| compound | system | functional | remark | result |
|---|---|---|---|---|
| first transition state in the aqueous oxidation of the Ge-Si bond of Ge(GeH3)2(OH)-SiH3 (a cluster model of SiGe) by H2O2 | 3 further explicit waters, etchant at 1 mol/L, multistep oxidation; at this point: Si-O forms and 2 H transfers | ωB97M-V/SMD//B3LYP-D4 | - | Wiberg index of the scissile Ge–Si bond to the leaving group 0.91; q$_{IAO}$(central Ge) 0.32 e; leaving-silicon IAO charge 0.57 e |
| Ta_Mo defect in a free-standing 2H-MoSe$_2$ monolayer | - | rev-vdW-DF2 | a lower bound, as the guest's own compounds aren't counted; not checked against measurements | E^f(q = 0) at the Mo-rich limit, Ta chemical potential set by bulk bcc Ta -0.20 eV; E^f(q = 0) at the Se-rich limit, Ta chemical potential set by bulk bcc Ta -2.05 eV |
| rutile TiO$_2$ supercell (8 formula units) with 1 Er substituting for Ti and 1 F for O | lowest arrangement found, stress-free, space group Cm, the ideal rutile cell's axes a ≤ b | LDA | the same calculation in r2SCAN+rVV10 missed its lab check; the cell is polar, so this may be a frozen ferroelectric's response; undoped rutile TiO2 comes out much too soft | soft phonon frequency for polarization along a 38 1/cm; soft TO mode frequency for E ∥ b 38 1/cm; polar soft-mode frequency ω$_{SM}$ along c 123 1/cm; relative contribution of the soft mode to the lattice dielectric constant along a 0.49; Δε$_{soft}$/ε$_{ion}$ along b 0.49; Δε$_{soft}$/ε$_{ion}$ along c 0.12 |
| amorphous Ga-Zn oxide (Ga:Zn = 5:1) | O atom (neighbours Ga at 1.84 Å (which has 3 O), Zn at 1.87 Å (4 O), Ga at 1.94 Å (5 O); 2.63 Å from the defect) at an O vacancy (charge +1; the missing O was bonded to 2 Ga and 1 Zn; nearest metals Ga at 1.6 Å, Zn at 2.0 Å, Ga at 2.5 Å, Ga at 2.8 Å and Ga at 3.2 Å) | HSE06 on r2SCAN geometries | a learned potential made the glass; this form is never the stable one in HSE06 | s-like net spin within the atom's PAW radius 0.009 electrons; l = 1 projected spin population in the atom's PAW augmentation sphere 0.043 electrons |
| gas-phase reaction Ga(SH)3 → Ga(SH)2 + SH | - | PBE0-D3(BJ) | not checked against measurements | BDE_298 333.1 kJ/mol; reaction entropy at 298 K and 1 bar 157 J/(mol K) |
| the reaction H2* → 2 H* on Ru(0001) precovered with 1.3 cymene per nm² | 1.59 nm² cell, cymene: p-cymene | harmonic transition-state theory on r2SCAN+rVV10//rev-vdW-DF2 | the same calculation in rev-vdW-DF2 missed its lab check on clean surfaces' barriers | log10 of the reverse rate constant in s⁻¹ at 300 °C, per site at unit coverages 6.2; log₁₀ of the reaction probability per gas-surface collision at 300 °C, without blocking by the layer 0.0 |
| gas-phase negative ion formation via e⁻ + AsH$_2$Cl → AsHCl + H⁻ | - | CCSD(T)//ωB97X-D3(BJ) | not checked against measurements | 0 K thermochemical threshold energy 2.22 eV |
| rearranged, otherwise bare β-Ga$_2$O$_3$(010) slab with H adatoms at an areal density of 2.9 nm⁻² | removal of one surface atom as H2O(g), 1.37 nm² cell | RPBE//r2SCAN+rVV10 | not checked against measurements; a rebuilt layer, which a real surface needn't reach; an upper bound | E$_{rem}$, lowest value among the sites found, any ligands sourced from the surface 1.61 eV |
| diamond cubic silicon | platinum substitutional paired with the vacancy, charge -2, atom: Si with 4 Si at 2.34 to 2.37 Å, 3.8 Å from the defect | r2SCAN ΔSCF | such values missed their lab check; one k-point can split like atoms by about 0.3 eV; the frozen core may make Si's shifts 10 to 20% too large | Si 2p core-level shift relative to the perfect crystal -0.70 eV; initial-state component of the silicon 2p XPS chemical shift, referenced to the defect-free host -0.67 eV; final-state contribution to the Si 2p core-level shift relative to the perfect crystal -0.03 eV |
| hydroxylated α-Al2O3(0001), with 15.3 bridging OH per nm² | band of the Mo-O stretch of O bonded to two Al and Mo (mixed with the skeletal bend at Al bonded to six O; one mode per cell) at the reacting site after the step O-H* + MoOCl4 → O-MoOCl3* + HCl, 1.4 nm² cell | rev-vdW-DF2 | the product may have lower forms | average bond length for the stretching mode 1.890 Å |
| polar Pca2₁ phase of HfO$_2$ with 12.5 cat.% Sc and compensating vacancies on 3.12% of O sites | stress-free, one quasi-random Hf28Sc4O62 cell | PBEsol | not checked against measurements | calculated electronic band gap (counting any defect levels) 3.81 eV |
| the gas-phase dissociative electron attachment e⁻ + CH3CCl3 → CH3CCl2 + Cl⁻ | parent molecule: 1,1,1-trichloroethane | ωB97M-V//ωB97X-D3(BJ) | not checked against measurements | 0 K thermochemical threshold energy -0.43 eV |